DFT results

We ran PET-MAD-S 1.6 (machine-learned potential) on CsPtF6 (R-3m) and found that its shear modulus (Hill average) is 5.93 GPa, its Young's modulus (Hill average) is 16.02 GPa, its elastic constant C11 is 35.08 GPa, its elastic constant C12 is 12.77 GPa, its elastic constant C13 is 6.19 GPa and its elastic constant C33 is 41.09 GPa.